cubic SrTiO3 (Pm-3m) with Si on 3.7% of the Ti sites (6.2×10²⁰ cm⁻³), periodic array of neutral dopants, at the undoped r2SCAN lattice, no spin-orbit coupling by r2SCAN (remark: the same calculation in HSE06 missed its lab check) -> calculated change in the band gap on doping (between the host-like band edges) -0.023 eV
C2 adsorbed on the Ir (100) facet by rev-vdW-DF2 -> net Bader charge on the adsorbate -0.59 e, work function change on adsorption (one adsorbate per 1.19 nm²) 0.04 eV, highest harmonic wavenumber of the adsorbate 1121 cm-1
HfO2 (space group Pca21), C on O's site next to Sc on Hf's site, charge +3, at a 3-fold site of O, C1 symmetry, local vibrational mode: the 3rd highest of 3 by PBEsol at r²SCAN's lattice (remark: its lab check passed, but had no case like this; may lie within the host's longitudinal optical band) -> harmonic wavenumber 799 cm-1
the aqueous oxidation of the Ge-Si bond of Ge(OH)2F-SiH3 (a cluster model of SiGe) by peracetic acid, 3 further explicit waters, etchant at 1 mol/L, multistep oxidation by r²SCAN-D4/SMD//B3LYP-D4 (remark: this method missed its lab check) -> Gibbs energy of the first intermediate relative to the separated reactants (adduct, 25 °C) 26.0 kJ/mol, Gibbs energy of the second transition state relative to the separated reactants (Si-O forms and Ge-O breaks, 25 °C) 53.4 kJ/mol, Gibbs energy of the second intermediate relative to the separated reactants (with the bond whole, 25 °C) 43.9 kJ/mol, Gibbs energy of the third transition state relative to the separated reactants (Ge-O forms, Ge-Si breaks, O-O breaks and H transfer, 25 °C) 43.8 kJ/mol
bare Cu(111) surface, surface Cu atom (bonded to H and 9 Cu; level with the adsorbate-free surface's top heavy atom; one of 2 alike) beside the adsorbed product of the step OH* → O* + H* (earlier: OH is adsorbed alone), areal coverage of 1.14 per square nanometer by RPBE ΔSCF on r²SCAN+rVV10 geometries (remark: the product may have lower forms) -> core-level Cu 2p3/2 binding energy (from the Fermi level, calibrated to one measured line) 932.73 eV, core-level Cu 2p3/2 binding-energy shift (relative to the substrate's own line) -0.08 eV
aluminum antimonide (AlSb), Ba incorporated on the Al sublattice (Ba<sub>Al</sub>) by r²SCAN+rVV10 with HSE06 band edges (remark: not converged with the cell's size; spin-orbit coupling matters here, and is left out; this method missed its lab check) -> transition level above valence band (+1/0) 0.45 eV, transition level below conduction band (+1/0) 1.31 eV
bare Mo(110) surface, surface Mo atom (bonded to 10 Mo, and to Br and Ti of the adsorbate; 0.1 Å above the adsorbate-free surface's top heavy atom; one of 2 alike) beside intact adsorbed TiBr4, areal coverage of 0.89 per square nanometer by PBEsol ΔSCF on r²SCAN+rVV10 geometries (remark: its lab check passed, but had no case like this; partly dissociated, with a bond stretched by over 18%; at best metastable, as a reacted form is lower) -> core-level Mo 3d5/2 binding energy (from the Fermi level, calibrated to one measured line) 227.80 eV, core-level Mo 3d5/2 binding-energy shift (relative to the substrate's own line) -0.10 eV
gas-phase insertion pathway from Ta(CH<sub>3</sub>)<sub>3</sub>Cl<sub>2</sub> + SiCl<sub>2</sub> to Ta(SiCl<sub>2</sub>CH<sub>3</sub>)(CH<sub>3</sub>)<sub>2</sub>Cl<sub>2</sub> by CCSD(T)//ωB97X-D3(BJ) (remark: the same calculation in ωB97M-V missed its lab check on transition metals' reaction enthalpies) -> reaction enthalpy at 298 K -166.4 kJ/mol
reaction Ru(CH3)Cp(CO)2* + O* → Ru(CH3)Cp(CO)* + CO2* on Ru(0001) precovered with 10.1 O per nm², 1.59 nm² of surface per periodic cell by optB88-vdW//rev-vdW-DF2 (remark: the same calculation in rev-vdW-DF2 missed its lab check on clean surfaces' barriers; the barrier may be too high, as the path starts above the reactants' lowest state; the barrier may be too low, as DFT didn't follow the whole path; DFT didn't follow the whole path) -> activation barrier from the separately adsorbed reactants 1.48 eV
interstitial B diffusion along the (011) twin boundary in MnP-type NiSi by PBEsol (remark: not checked against measurements) -> segregation energy from the same defect in bulk NiSi (negative if bound) -0.36 eV
amorphous oxide with a metal composition of In:Ga:Zn = 3:1:1, O atom (bonded to 2 In and 1 Ga; 3.96 Å from the defect) at an O vacancy holding one H (charge -1; as H on metal; the missing O was bonded to 3 In and 1 Zn; nearest metals In at 2.0 Å, Zn at 2.2 Å, In at 2.3 Å, In at 2.3 Å and Ga at 3.0 Å) by HSE06 on r²SCAN geometries (remark: such values missed their lab check; a learned potential made the glass; it may ionize in a larger cell; metals trap two of the electrons, and in HSE06 such forms are almost never as stable as charge +1; includes a lasting rearrangement of the glass) -> quadrupole coupling C_Q of ¹⁷O 4.89 MHz
amorphous indium gallium oxide with an atomic In:Ga ratio of 1:5, Ga atom (bonded to 6 O; 3.49 Å from the defect) at an O vacancy holding one H (charge -1; as H on metal; the missing O was bonded to 1 In and 2 Ga; nearest metals In at 1.8 Å, Ga at 2.0 Å, Ga at 2.2 Å, Ga at 3.3 Å and Ga at 3.5 Å) by r2SCAN (remark: such values missed their lab check; a learned potential made the glass; metals trap two of the electrons, and in HSE06 such forms are almost never as stable as charge +1) -> quadrupole coupling C_Q of ⁷¹Ga -28.8 MHz, field-gradient asymmetry η 0.27
α-cristobalite SiO<sub>2</sub>(101) terminated by 4.9 non-geminal single silanol groups per nm², reaction O-Cr(C5H5)* + H2O → O-Cr(OH)* + CpH (co-reactant's ligand exchange; following O-H* + CrCp2 → O-Cr(C5H5)* + CpH; the grafted Cr is bonded to one O and one OH of the surface), cell cross-section 1.63 nm² parallel to the surface by transition-state theory on ωB97M-V//r²SCAN+rVV10 (remark: r2SCAN+rVV10 missed its lab check on barriers; a lower path may exist; the products lie above the transition state) -> log10 of the rate constant of crossing the barrier in s⁻¹ (from the adsorbed state, 300 °C) 2.1, log10 of the rate constant of crossing the barrier in s⁻¹ (from the adsorbed state, 400 °C) 3.6
W(110)/a-HfO<sub>2</sub>/W(110) MIM structure with 6.2 added oxygen atoms per nm², added Al atom (bonded to 1 O at 1.82 Å and 7 W at 2.65 to 3.05 Å; in the electrode's outer plane) at Al on W's site (in the electrode's outer plane) in a stack by PBEsol ΔSCF on r²SCAN geometries (remark: atoms' shifts narrowly missed their lab check; one small model of the interface; the stack has a lower, rebuilt form; the oxide's binding energies are probably too high) -> core-level Al 2p binding energy (from the Fermi level, calibrated to one measured line) 73.05 eV
rock-salt lead sulfide, interstitial Si (Si<sub>i</sub>), μ<sub>i</sub> = μ<sub>i</sub>(pure element) for every species by r²SCAN+rVV10 with HSE06 band edges (remark: a lower state may be missing; not checked against measurements) -> formation energy with Fermi level in mid gap 1.31 eV, most stable charge with Fermi level in mid gap 4 e
reactant complex of the gas-phase oxidative addition Rh(MeCp) + CH3CH2I → Rh(C2H5)(MeCp)I, triplet electronic state by ωB97X-D3(BJ) -> entropy at 298 K and 1 bar relative to the separated reactants -148.4 J/(mol K), total Hirshfeld charge on the first reactant's atoms -0.16 e, net spin population on the first reactant's atoms 1.88